We ran transition-state theory on HSE06-D3(BJ)//r2SCAN+rVV10 on the etch step (*O)3SiCl + Cl2(g) → (*O)2SiCl2 + *OCl (Cl2 breaking the Si-O back bond) on hydroxylated α-cristobalite SiO₂(101) (4.9 OH/nm², single silanols) (1.63 nm² cell) (remark: r2SCAN+rVV10 missed its lab check on barriers; a lower path may exist) and found that its log₁₀ of the barrier-crossing rate (s⁻¹ per free site) from the gas phase at 25 °C and 1 Torr is -46.0, its log₁₀ of the barrier-crossing rate (s⁻¹ per free site) from the gas phase at 250 °C and 1 Torr is -25.6, its log₁₀ of the barrier-crossing rate (s⁻¹ per free site) from the gas phase at 600 °C and 1 Torr is -14.5, its log10 k (k in s⁻¹, reaction from the adsorbed state, 25 °C) is -41.7, its log10 k (k in s⁻¹, reaction from the adsorbed state, 250 °C) is -18.9 and its log10 k (k in s⁻¹, reaction from the adsorbed state, 600 °C) is -6.8.
When substitutional Ag at a lattice site 0.8 Å below the stepped Ru(101̄5) surface is calculated with rev-vdW-DF2, the h_Ag above the clean-surface top atomic plane is -0.30 Å, the shift of Ag from its lattice site is 0.51 Å, the Ag–Ru nearest-neighbour distance is 2.76 Å, the AIM atomic charge q_Ag is -0.12 e and the greatest distance moved by a host atom is 0.08 Å.
When an O atom (bonded to 3 In and 1 Ga at 1.86 to 2.35 Å) in amorphous ternary oxide containing indium and gallium in a mole ratio of 1 to 1 (defect-free, quenched sample 4) is calculated with HSE06 on r2SCAN geometries (remark: such values missed their lab check; a learned potential made the glass), the electric quadrupole coupling constant C_Q of the O-17 nucleus is 4.17 MHz.
When the gas-phase dissociation As(vinyl)2⁺ → As(vinyl) + C2H3⁺ is calculated with ωB97M-V//ωB97X-D3(BJ) (remark: not checked against measurements), the dissociation energy at 0 K is 4.19 eV.
We ran B2GP-PLYP-D3(BJ)//ωB97X-D3(BJ) on the gas-phase dissociative ionization e⁻ + AsHEt → AsH⁺ + C2H5 + 2 e⁻ (remark: not checked against measurements) and found that its thermodynamic threshold (T = 0 K) is 11.83 eV.
When the NH adlayer on the N-terminated ε-TaN(101̄1) surface (1.12 nm² cell) is calculated with r2SCAN+rVV10//rev-vdW-DF2 (remark: not checked against measurements; the surface itself rearranges; lies above a mixture of thinner and denser layers in rev-vdW-DF2), the average formation energy per adsorbed species at 10.7 per square nanometre, relative to NH₃ and H₂ in the gas phase is -0.04 eV.
When a free-standing (100) film of 6 cation layers cut from polar orthorhombic (Pca21) Hf0.5Zr0.5O2 (polar axis c, Hf and Zr in alternate planes, at -3% biaxial strain, bare) is calculated with HSE06 on r2SCAN+rVV10 geometries (remark: not checked against measurements; the k-mesh can miss a band edge), the ionization potential E_vac − E_VBM at the positively polarized surface is 8.42 eV, the ionization potential of the negatively polarized surface is 8.60 eV, the electron affinity (EA) on the face with positive polarisation charge is 3.22 eV, the electron affinity of the negative polar surface is 3.40 eV and the computed band-gap energy (counting any surface states) is 5.20 eV.
We ran rev-vdW-DF2 on Al(CH3CH(CH2)CH3)(iPr-amd) adsorbed on Al-terminated θ-CuAl2(001) (iPr-amd: N,N'-diisopropylacetamidinate) (remark: this method missed its lab check) and found that its formation energy ΔEf with respect to solid aluminum and gaseous CH₄, NH₃ and H₂ is 6.80 eV.
When V_O–2H complex in low-density a-InGaZnO₄ (5.24 g/cm³) (mean over sites) is calculated with HISS (remark: a learned potential made the glass; not checked against measurements), the ΔE_fill per H from H₂ gas, empty vacancy q = 0, filled vacancy q = 0, EF at CBM (negative = energetically favourable) is -0.04 eV and the ΔE_fill per H from H₂ gas, empty vacancy q = +2, filled vacancy q = 0, EF at CBM (negative = energetically favourable) is -0.55 eV.
We ran scalar-relativistic r2SCAN on an isolated pair of neutral S and K atoms (lowest electronic state found, positive if the K end is positive) and found that its dipole moment at R = 1 Å is 0.89 D, its dipole moment at R = 1.1 Å is 1.18 D, its dipole moment at R = 1.2 Å is 1.21 D, its dipole moment at R = 1.3 Å is 0.99 D, its dipole moment at R = 1.4 Å is -0.06 D and its dipole moment at R = 1.5 Å is 0.76 D.
We ran PBE0-D3(BJ)//ωB97X-D3(BJ) on the gas-phase reaction e + SiH(NCO) → Si(NCO) + H⁺ + 2e (remark: not checked against measurements) and found that its thermodynamic threshold (T = 0 K) is 16.57 eV.
We ran DLPNO-CCSD(T)/CBS//B3LYP-D4 plus ωB97M-V/SMD solvation with no outer waters on the ligand exchange [Sn(H₂O)₅]²⁺ + C₂H₂N₃⁻ ⇄ [Sn(C₂H₃N₃)(OH)(H₂O)₂]⁺ + 2 H₂O in aqueous medium (ligand, in any protonation state: 1,2,4-triazole) (remark: the same calculation in ωB97M-V/SMD missed its lab check; the method's mean absolute error on like measurements is 9.5 log units) and found that its lg K for complex formation at 25 °C is 16.7.
We ran r2SCAN + SOC on SrZn₁₁ in I4₁/amd, #141 (r2SCAN structure) and found that its vF (Fermi-surface average) is 8.65 ×10⁵ m/s.
We ran PBEsol on r2SCAN+rVV10 geometries on a SrTiO₃–LaAlO₃ perovskite superlattice with (111) orientation (2 and 2 cation planes in turn, stress-free, space group R3, pseudocubic axes a ≤ b ≤ c) (remark: not checked against measurements; functionals give different space groups) and found that its mean Born effective charge Z*aa of Ti is 6.00 e, its mean Ti BEC along b is 5.99 e, its mean titanium Born dynamical charge along c is 6.00 e, its mean Born effective charge Z*aa of Al is 3.42 e, its mean Al BEC along b is 3.42 e and its mean aluminum Born dynamical charge along c is 3.42 e.
When randomly placed Al vacancies in Al3Ti in I4/mmm (D022 structure, 3.1 per 100 lattice sites, or 4% of the Al sites) is calculated with PBEsol, the D_calc is 3.36 g/cm³ and the volume change relative to the perfect crystal with the same number of lattice sites (uncertainty at least 0.5 percentage points) is -0.6 %.
When the formation of neutral [Hf(OH)₄(H₂O)₂] plus H₂O and H⁺ from the [Hf(OH)₃(H₂O)₄]⁺ cation in water is calculated with r2SCAN-D4/SMD//B3LYP-D4 with 12 explicit outer waters (remark: the same calculation in ωB97M-V/SMD missed its lab check; the method's mean absolute error on like measurements is 2.6 log units), the negative base-10 logarithm of the acid dissociation constant at 25 °C is 4.5.
When a C atom (in C2H5Zn; bonded to 3 H and C) of reacted ZnEt2 (split into C2H5Zn (on Ir) and C2H5 (on Ir)) on bare Ir(111) (coverage 0.98 per nm²) is calculated with RPBE ΔSCF on r2SCAN+rVV10 geometries (remark: not checked against measurements; other products may be lower), the C 1s binding energy plus adsorbate-free surface work function, minus the 1s binding energy of C bonded to 3 H and C in gaseous diethylzinc is -1.16 eV.
We ran a collision-limit estimate on ωB97M(2)//PBE0-D3(BJ) on the gas-phase reaction Se(hmds)2 → Se(hmds) + hmds (hmds: bis(trimethylsilyl)amido) (remark: not checked against measurements) and found that its log₁₀ of the upper-bound high-pressure-limit rate coefficient in s⁻¹ at 200 °C is -4.0, its log₁₀ of the upper-bound high-pressure-limit rate coefficient in s⁻¹ at 300 °C is 0.6 and its log₁₀ of the upper-bound high-pressure-limit rate coefficient in s⁻¹ at 400 °C is 3.9.
We ran PBEsol on r2SCAN geometries on Si migration by the vacancy mechanism in WC in P-6m2 (on C's site, paired with a vacancy of C) (remark: the same calculation in r2SCAN missed its lab check) and found that its diffusion activation energy at constant vacancy concentration is 3.10 eV.
When interstitial Si (Siᵢ) in CuAu-ordered Ga₀.₅Al₀.₅As in P4̄m2, #115 (an ordered alloy, in the growth that favours it most, with chemical potentials relative to the elements of 0 eV for Si) is calculated with r2SCAN with HSE06 band edges (remark: a lower state may be missing; the guest may have taken a host atom's site; an unsure finite-size correction; not checked against measurements), the formation energy at the VBM for charge state +4 is 1.88 eV.
We ran r2SCAN+rVV10 on a single Mo adatom on W(110) with Ge in a quarter of its top layer (remark: the adatom is metastable, as it's lower once it enters or rearranges the surface; the added element's arrangement is assumed) and found that its ΔEex (exchange with a surface atom) is -2.040 eV.
We ran r2SCAN+rVV10 on AsH3 adsorbed on hydroxylated α-Al2O3(0001), with 15.3 bridging OH per nm² (coverage 0.73 per nm², intact) and found that its shortest adsorbate-surface As(ads)···O(surf) contact (non-bonded) is 2.96 Å and its largest adsorption-induced change in As-H bond length is 0.009 Å.
We ran PBEsol on r2SCAN geometries on one impact of a neutral 50 eV Ar atom on clean (111)-oriented copper surface (incident along the normal, on a line that passes 0.71 Å from Cu at the top and 1.90 Å from Cu at the top, slab at 0 K, at the moment of the greatest force on the projectile) (remark: not checked against measurements; one trajectory, not a mean) and found that its potential energy V (zero for the slab at rest with the projectile far away) is 23.02 eV.
We ran ωB97M-V//ωB97X-D3(BJ) on the gas-phase dissociation SbCl2(OEt)⁻ → SbCl2 + OEt⁻ (remark: not checked against measurements) and found that its dissociation energy at 0 K is 2.99 eV.